Calculated properties

Within RPBE//rev-vdW-DF2, the splitting of surface-bound SiBr2I2 into surface-bound SiBrI2 and one bromine adatom on the molybdenum/silicon-terminated (110) face of tetragonal MoSi2 (remark: the barrier may be too low, as DFT didn't follow the whole path) is found to have a forward activation barrier from the adsorbed reactant of 0.23 eV and a saddle-point energy with respect to the gaseous reactant of -1.09 eV.
A substitutional lanthanum impurity at the aluminum site adjacent to a substitutional lanthanum impurity at the aluminum site in α-aluminum(III) oxide in R-3c, #167 (charge -1, spin 1/2, about C1 symmetry, nucleus: Al with 6 O at 1.81 to 1.99 Å, 3.86 Å from the atom with the most spin) was studied in r²SCAN on HSE06 geometries (remark: the isotropic part lacks core polarization), where its ²⁷Al Fermi contact coupling A_iso equals 55.9 MHz and its ²⁷Al dipolar hyperfine coupling b (A_∥ = a_iso + 2b) equals 1.50 MHz.
Within HSE06 ΔSCF on r²SCAN geometries, a substitutional lanthanum impurity at the zirconium site adjacent to a substitutional carbon impurity at the oxygen site in monoclinic zirconium(IV) oxide in P2_1/c, #14 (charge -1, on the O site with 4 Zr at 2.15 to 2.27 Å, atom: O with 2 Zr at 1.99 to 2.10 Å and 1 La at 2.32 Å, 2.3 Å from the defect) (remark: such values missed their lab check) is found to have an O 1s XPS chemical shift vs. the equivalent site in the defect-free crystal of -0.63 eV and an O 1s core-level binding energy shift relative to the average over O sites in the perfect crystal of -0.88 eV.
Within harmonic transition-state theory on r²SCAN+rVV10//rev-vdW-DF2, the reaction CH3C(CH)NH2* → CH2C(CH)NH2* + H* on Al/Cu-terminated θ-CuAl2(101) (remark: the same calculation in rev-vdW-DF2 missed its lab check on barriers; the surface itself rearranges) is found to have a log10 of the reverse rate coefficient in s⁻¹ per surface site at 300 °C, for unit coverages of the reacting species of 5.0.
Within DFT-HSE06, Ge on Y's site next to a vacancy of Y in cubic Y2O3 in Ia-3 (charge -1, spin 1/2, on the Y site with 6 O at a mean 2.28 Å and the Y site with 6 O at a mean 2.28 Å, about C1 symmetry, nucleus: Ge with 4 O at 1.76 to 1.81 Å, part of the defect, 2.85 Å from the atom with the most spin) (remark: this charge is never the stable one) is found to have a ⁷³Ge NQCC (eQV_zz/h) of 31.4 MHz, a quadrupolar asymmetry parameter η_Q of 0.05, a spin density integrated over the atom's Voronoi cell of -0.004 electrons, a site-projected net spin of s character (PAW sphere) of -0.001 electrons, a site-projected net spin of p character (PAW sphere) of -0.003 electrons and a d-projected spin magnetization within the atom's PAW sphere of -0.001 electrons.
Within DFT-HSE06, C_O-H complex near the a-HfO2/a-In3GaZn2O8 interface (6.4 Å into the amorphous In3GaZn2O8 from interface 2) (remark: one site in one model; includes a wider rearrangement of the stack; the passivant doesn't stay bonded at the defect; not checked against measurements) is found to have a binding energy relative to interstitial H 6.3 Å into amorphous In3GaZn2O8, bound positive, Fermi level at the amorphous In3GaZn2O8 valence band edge of 0.46 eV and a H dissociation energy to interstitial H 6.3 Å into a-In3GaZn2O8, E_F at the CBM of a-In3GaZn2O8 of 0.41 eV.
Within DFT-r2SCAN, an O atom (bonded to 2 Ga and 2 Zn; 3.12 Å from the defect) at interstitial H (charge -1; as a hydroxyl; nearest metals Ga at 2.4 Å, Ga at 2.6 Å, Zn at 2.7 Å, Ga at 3.0 Å and Ga at 3.2 Å) in amorphous Ga-Zn oxide (Ga:Zn = 5:1) (remark: such values missed their lab check; a learned potential made the glass; metals trap two of the electrons; includes a lasting rearrangement of the glass) is found to have a ¹⁷O C_Q of -3.29 MHz and a η_Q of 0.80.
Within r²SCAN+rVV10 on rescaled r²SCAN geometries, S at a vacancy trap on the Ir sublattice of orthorhombic IrSi (iridium monosilicide) in Pnma, #62 (S next to 4 Si and 1 Ir, including the vacancy's formation, S taken from S2 gas, removed Ir referred to the pure element) (remark: not checked against measurements) is found to have a heat of solution without zero-point correction of 1.71 eV and an energy of dissolution (r2SCAN ZPVE included) of 1.75 eV.
Within a mean-field microkinetic model on optB88-vdW//rev-vdW-DF2 (worse than guessing on published processes), thermal ALD of NiSi on Ni/Si-terminated NiSi(010) (axes b < a < c) from Ni(iPr-dad)2, then SiH2I2 (doses: 10 Pa for 2 s then 100 Pa for 10 s, with 5 s purges, iPr-dad: 1,4-diisopropyl-1,4-diazabutadiene) (remark: this model missed its lab check; growth from the precursor alone may be false; the model has no sink for the precursor's carbon, so any that stays limits growth; some by-products' volatility is assumed; saturation is unsure, as dense layers rebuild the surface; no growth of NiSi, with solid Si3N4 favoured; that may be false, as this functional puts deposition too far uphill) is found to have a net growth per cycle (GPC) of Ni at 100 °C of 0.00 atoms/nm², a net growth per cycle (GPC) of Si at 100 °C of 0.00 atoms/nm², a net growth per cycle (GPC) of Ni at 200 °C of 0.00 atoms/nm², a net growth per cycle (GPC) of Si at 200 °C of 0.026 atoms/nm², a net growth per cycle (GPC) of Ni at 300 °C of 0.00 atoms/nm² and a net growth per cycle (GPC) of Si at 300 °C of 0.0068 atoms/nm².
Within DFT-HSE06, a gallium-site vacancy adjacent to a substitutional tin impurity at the gallium site in zinc-blende gallium monoarsenide in F-43m, #216 (in its lowest form at each charge) is found to have a trap level E_t − E_v (-/2-) of 0.49 eV, a pressure coefficient of ε(-1/-2) − E_V of -9 meV/GPa and a linear pressure coefficient of E_CBM − ε(-1/-2) of 126 meV/GPa.
an O vacancy near the interface of SiO2 on Si-strained Si0.75Ge0.25(001) (5.7 Å into the amorphous SiO2 from interface 1, total charge 0, reaction: Si-Si + HCl → Si-Cl + H-Si) was studied in RPBE + transition-state theory with a kT/h prefactor (remark: one path at one site in one model; an end point may not be fully relaxed; may include a change elsewhere in the stack; more than one step, with one saddle converged; the reactants have a lower arrangement; not checked against measurements), where its base-10 logarithm of the zero-point-corrected forward rate in s⁻¹ at 125 °C equals -5.0 and its base-10 logarithm of the zero-point-corrected forward rate in s⁻¹ at 400 °C equals 2.5.
Within HSE06 on r²SCAN+rVV10 geometries, an AbA–CaC–BcB–CaC–AbA–BcB-stacked 6-layer WSe2 (sites lettered from the bottom, anions in capitals) (remark: not checked against measurements) is found to have a proportion of the valence-band-edge state localised in layer 6 from the bottom of 12 %, a conduction-band minimum (CBM) located 0.56 of the way from Γ to K, measured from the upper-surface vacuum level of -3.707 eV, a fraction of the CBM state localized on layer 1 from the bottom of 5 %, a fraction of the CBM state localized on layer 2 from the bottom of 21 %, a fraction of the CBM state localized on layer 3 from the bottom of 38 % and a fraction of the CBM state localized on layer 4 from the bottom of 25 %.